Calculations on the reaction O-V(NMe2)3* → O-V(NMe2)(NMeCH2)* + HNMe2 (hydrogen transfer between ligands; following O-H* + V(NMe2)4 → O-V(NMe2)3* + HNMe2; the grafted V is bonded to one O of the surface) on α-cristobalite SiO2(101) with 4.9 single silanols per nm² (1.63 nm² cell) with ωB97M-V//r2SCAN+rVV10 (remark: not checked against measurements; the reference surface isn't in its lowest form) yield an Ea from the start of the path of 1.80 eV, a reverse activation barrier measured from the adsorbed final state of 1.28 eV and an energetic span δE, max(Ej − Ei) with state j after state i, desorption included of 1.80 eV.